First-principles data

We ran DFT (r2SCAN) on a (001)-oriented surface of Ca3Mg4 (I4/mmm, no. 139) (14.7 Å slab) and found that its mean distance to the closest neighbouring atom is 3.231 Å, its slab thickness between the outermost nuclei is 11.84 Å and its min. internuclear distance is 3.082 Å.
We ran DFT-PBEsol on a (100)-oriented surface of VZnGa2 (I-4m2, no. 119) (9.1 Å slab) and found that its mean distance to the closest neighbouring atom is 2.569 Å, its slab thickness between the outermost nuclei is 7.579 Å and its min. internuclear distance is 2.537 Å.
When a (010)-oriented surface of Na2CuF4 (P2_1/c, no. 14) (13.8 Å slab) is calculated with DFT (r2SCAN), the mean distance to the closest neighbouring atom is 2.004 Å, the slab thickness between the outermost nuclei is 12.67 Å and the min. internuclear distance is 1.899 Å.
We ran DFT (r2SCAN) on a (100)-oriented surface of ordered HgSn0.5Si0.5As2 (I-4, no. 82) (15.0 Å slab) and found that its mean distance to the closest neighbouring atom is 2.493 Å, its slab thickness between the outermost nuclei is 14.86 Å and its min. internuclear distance is 2.354 Å.
When the (100) surface of MgZnO2 (Pmma) (19.1 Å film) is calculated with hybrid DFT (HSE06), the mean distance to the closest neighbouring atom is 2.103 Å, the slab thickness between the outermost nuclei is 17.02 Å and the min. internuclear distance is 2.064 Å.
We ran r2SCAN+rVV10 on a 2D form of Si2Se (Cmcm, no. 63) (N = 3 layers) and found that its mean distance to the closest neighbouring atom is 2.315 Å, its out-of-plane distance between the outermost atoms is 26.41 Å and its mean interlayer d-spacing is 9.709 Å.
When a (010)-oriented surface of GaTaO4 (Pnc2, no. 30) (11.6 Å slab) is calculated with hybrid DFT (HSE06), the mean distance to the closest neighbouring atom is 1.897 Å, the slab thickness between the outermost nuclei is 11.36 Å and the min. internuclear distance is 1.801 Å.
When a (100)-oriented surface of BaNiRuGe2 (I-4m2, no. 119) (8.1 Å slab) is calculated with DFT (r2SCAN), the mean distance to the closest neighbouring atom is 2.548 Å, the slab thickness between the outermost nuclei is 6.046 Å and the min. internuclear distance is 2.250 Å.
We ran DFT-PBEsol on a (10-10)-oriented surface of Ir5Co (P-62m, no. 189) (8.1 Å slab) (remark: not the ground state) and found that its mean distance to the closest neighbouring atom is 2.534 Å, its slab thickness between the outermost nuclei is 6.480 Å and its min. internuclear distance is 2.520 Å.
We ran DFT (r2SCAN) on a (110)-oriented surface of ScNiCu (I4mm, no. 107) (9.0 Å slab) and found that its mean distance to the closest neighbouring atom is 2.470 Å, its slab thickness between the outermost nuclei is 7.087 Å and its min. internuclear distance is 2.400 Å.
When a (10-10)-oriented surface of Ti3Co2Al3 (P-62m, no. 189) (17.4 Å slab) is calculated with DFT (r2SCAN), the mean distance to the closest neighbouring atom is 2.501 Å, the slab thickness between the outermost nuclei is 16.21 Å and the min. internuclear distance is 2.316 Å.
We ran DFT-PBEsol on a (100)-oriented surface of Zn3Sb2 (P-1, no. 2) (8.4 Å slab) and found that its mean distance to the closest neighbouring atom is 2.584 Å, its slab thickness between the outermost nuclei is 7.343 Å and its min. internuclear distance is 2.486 Å.
We ran DFT-PBEsol on the (010) surface of Na2Li2NpO5 (Cm) (4.5 Å film) and found that its mean distance to the closest neighbouring atom is 2.054 Å, its slab thickness between the outermost nuclei is 2.605 Å and its min. internuclear distance is 1.956 Å.
We ran DFT (r2SCAN) on a (101)-oriented surface of ordered Zr2Ge0.5Si0.5 (P4/mcc, no. 124) (4.1 Å slab) and found that its mean distance to the closest neighbouring atom is 2.746 Å, its slab thickness between the outermost nuclei is 2.652 Å and its min. internuclear distance is 2.565 Å.
When the (11-20) surface of La2PtAl (R3m) (13.6 Å film) is calculated with DFT (r2SCAN), the mean distance to the closest neighbouring atom is 2.801 Å, the slab thickness between the outermost nuclei is 11.76 Å and the min. internuclear distance is 2.524 Å.
We ran DFT-PBEsol on a (100)-oriented surface of EuC2 (I4/mmm, no. 139) (7.6 Å slab) and found that its mean distance to the closest neighbouring atom is 1.714 Å, its slab thickness between the outermost nuclei is 5.856 Å and its min. internuclear distance is 1.268 Å.
We ran DFT (r2SCAN) on a (110)-oriented surface of VMnFeGa (F-43m, no. 216) (6.0 Å slab) (remark: doubtful) and found that its mean distance to the closest neighbouring atom is 2.520 Å, its slab thickness between the outermost nuclei is 4.585 Å and its min. internuclear distance is 2.409 Å.
When a (010)-oriented surface of Y3GaSe2 (Immm, no. 71) (8.6 Å slab) is calculated with DFT (r2SCAN), the mean distance to the closest neighbouring atom is 2.852 Å, the slab thickness between the outermost nuclei is 6.106 Å and the min. internuclear distance is 2.745 Å.
We ran DFT (r2SCAN) on a (010)-oriented surface of LaCu2F6 (C2/m, no. 12) (6.1 Å slab) and found that its mean distance to the closest neighbouring atom is 1.969 Å, its slab thickness between the outermost nuclei is 5.674 Å and its min. internuclear distance is 1.855 Å.
We ran DFT (r2SCAN) on the (001) surface of Sb2O3 (Pccn) (5.4 Å film) and found that its mean distance to the closest neighbouring atom is 1.981 Å, its slab thickness between the outermost nuclei is 4.692 Å and its min. internuclear distance is 1.969 Å.
We ran DFT (r2SCAN) on a (110)-oriented surface of Mg5La4Y (P4/mmm, no. 123) (11.0 Å slab) and found that its mean distance to the closest neighbouring atom is 3.331 Å, its slab thickness between the outermost nuclei is 8.540 Å and its min. internuclear distance is 3.179 Å.
We ran hybrid DFT (HSE06) on a (101)-oriented surface of Rb2PdI6 (I4/m, no. 87) (19.0 Å slab) and found that its mean distance to the closest neighbouring atom is 2.931 Å, its slab thickness between the outermost nuclei is 16.58 Å and its min. internuclear distance is 2.678 Å.
We ran DFT (r2SCAN) on a (100)-oriented surface of W5Mo (C2/m, no. 12) (9.5 Å slab) and found that its mean distance to the closest neighbouring atom is 2.649 Å, its slab thickness between the outermost nuclei is 7.589 Å and its min. internuclear distance is 2.598 Å.
We ran hybrid DFT (HSE06) on a (110)-oriented surface of ferroelectric orthorhombic ZrO2 (3.6 Å slab) and found that its mean distance to the closest neighbouring atom is 1.963 Å, its slab thickness between the outermost nuclei is 1.859 Å and its min. internuclear distance is 1.963 Å.